DFT results

| Crystal | Symmetry | Case | Theory | Formation energy before geometry optimization [eV] | net moment change [μB] |
|---|---|---|---|---|---|
| ordered Cd₀.₅Zn₀.₅Se | I4̄2d, #122 | neutral V_Zn defect, zinc chemical potential at its upper limit | r2SCAN+rVV10 | 4.04 | 0.0 |
| Ag₆AuSn₂ | C2/c, #15 | neutral V_Au defect, gold chemical potential at its upper limit | r2SCAN | 0.90 | 0.0 |